DFT results

crystal & system & theory & remark & energy barrier to the tetragonal phase [meV per formula unit] \\
\hline
Ba-doped polar orthorhombic ZrO$_{2}$ (Pca2₁) with Ba on 3.12% of cation sites and charge-compensating vacancies on 1.56% of O sites & (111) film at -2% biaxial strain, one quasi-random Zr31BaO63 cell, uniform polarization reversal through the tetragonal structure & HSE06 on r2SCAN+rVV10 geometries & not checked against measurements; the tetragonal structure is distorted; the reversed state isn't stable & 30.8 \\
Ba-doped polar orthorhombic ZrO$_{2}$ (Pca2₁) with Ba on 3.12% of cation sites and charge-compensating vacancies on 1.56% of O sites & stress-free, one quasi-random Zr31BaO63 cell, uniform polarization reversal through the tetragonal structure & HSE06 on r2SCAN+rVV10 geometries & not checked against measurements; the reversed state isn't stable & 33.3 \\